First-principles data

- low-density a-InGaZnO4 (ρ = 5.53 g/cm³), Zn atom (bonded to 4 O; 2.35 Å from the defect) at interstitial H (charge -1; as a hydroxyl; nearest metals Ga at 2.3 Å, Zn at 2.4 Å, Zn at 2.7 Å, Ga at 2.8 Å and In at 2.9 Å): r2SCAN (remark: such values missed their lab check; a learned potential made the glass; metals trap two of the electrons, and in HSE06 such forms are almost never as stable as charge +1) quadrupole coupling C_Q of ⁶⁷Zn -11.3 MHz, field-gradient asymmetry η 0.80
- amorphous In-Ga-Zn oxide (In:Ga:Zn = 1:1:4), Zn atom (bonded to 4 O; 2.48 Å from the defect) at interstitial H (charge -1; as a hydroxyl; nearest metals Zn at 2.5 Å, Zn at 2.5 Å, Zn at 2.5 Å, Zn at 2.6 Å and Zn at 3.1 Å): r2SCAN (remark: such values missed their lab check; a learned potential made the glass; metals trap two of the electrons, and in HSE06 such forms are almost never as stable as charge +1) quadrupole coupling C_Q of ⁶⁷Zn -16.0 MHz, field-gradient asymmetry η 0.79